According to r²SCAN+rVV10, RbCdCl3 (space group Pnma) has a rms displacement along one axis at 0 K (Rb) of 0.054 Å, a rms displacement along one axis at 0 K (Cd) of 0.046 Å and a rms displacement along one axis at 0 K (Cl) of 0.061 Å. At the r²SCAN level, RbCr3S5 (space group C2/m) shows a rms displacement along one axis at 0 K (Rb) of 0.051 Å, a rms displacement along one axis at 0 K (Cr) of 0.042 Å and a rms displacement along one axis at 0 K (S) of 0.048 Å. According to r²SCAN+rVV10, Mg2Ga2Te2S3 (space group P-3m1) has a rms displacement along one axis at 0 K (Mg) of 0.064 Å, a rms displacement along one axis at 0 K (Ga) of 0.045 Å, a rms displacement along one axis at 0 K (Te) of 0.040 Å and a rms displacement along one axis at 0 K (S) of 0.055 Å. According to r²SCAN+rVV10, MnTeSe4 (space group C2/m) has a rms displacement along one axis at 0 K (Mn) of 0.045 Å, a rms displacement along one axis at 0 K (Te) of 0.040 Å and a rms displacement along one axis at 0 K (Se) of 0.046 Å.